TASK gives interstitial H near the interface of SiO₂ on Si₀.₇₅Ge₀.₂₅(110) strained to Si (5.2 Å into the amorphous SiO2 from interface 2, bonded to 1 O at charge +1, bonded to 1 Si at charge -1) (remark: one site in one model; a metastable level in HSE06; its depth differs with its charge; the same calculation in HSE06 missed its lab check) a transition level above valence band of Si0.75Ge0.25 (0/-1) of 0.09 eV.
HSE06 gives a Si dangling bond (backed by one Ge, one O and one Si) with As in place of the Si near the interface of HfO2/SiO2 on Si0.75Ge0.25(001) strained to Si (0.6 Å into the Si0.75Ge0.25 from interface 1, the upper (001) face of Si0.75Ge0.25 against SiO2) (remark: one site in one model; one charge is only metastable; this method missed its lab check) a transition level above valence band of Si0.75Ge0.25 (0/-1) of 1.28 eV, a transition level above valence band of Si0.75Ge0.25 (0/-2) of 1.13 eV and a transition level above valence band of Si0.75Ge0.25 (-1/-2) of 0.97 eV.